First-principles data

DFT (PBEsol) predicts that a (110) slab of CsCl-type RuSi (film thickness 12.4 Å) has an E_vac − EF of 5.1 eV. r2SCAN+SOC gives a (110) slab of orthorhombic WCuAl₄ (#67) (film thickness 9.0 Å) an E_vac − EF of 4.3 eV. PBEsol+D3(BJ) gives the (001) surface of Sr2CuO3 (Immm) (12.5 Å film) an E_vac − EF of 2.2 eV. DFT (PBE) predicts that a (010) slab of orthorhombic NbW (#65) (film thickness 9.0 Å) has an E_vac − EF of 4.6 eV.